Formula & Symmetry & System & Theory & Remark & Result \\
\hline
the reaction cyclo[C(CH3)CH2CH2CHCH]* → MeCpH* + H* on Si-terminated ZrSi2(021) (axes c < a < b) & - & MeCpH: 1-methylcyclopentadiene & harmonic transition-state theory on r2SCAN+rVV10//rev-vdW-DF2 & the same calculation in rev-vdW-DF2 missed its lab check on barriers & log10 of the forward rate constant in s⁻¹ (200 °C) 1.8; log10 of the forward rate constant in s⁻¹ (300 °C) 3.7; log10 of the forward rate constant in s⁻¹ (400 °C) 5.1; log10 of the backward rate constant in s⁻¹ (300 °C, per site at unit coverages) 1.4 \\
elemental silver (Ag) & Fm$\bar{3}$m & in shear on (001) along [110], other stresses relaxed & r²SCAN & past the first instability in r2SCAN & strain normal to the plane (at 14% shear strain) 4.7 %; strain normal to the plane (at 17.5% shear strain) 6.3 %; strain normal to the plane (at 21% shear strain) 8.0 %; strain normal to the plane (at 24.5% shear strain) 9.5 % \\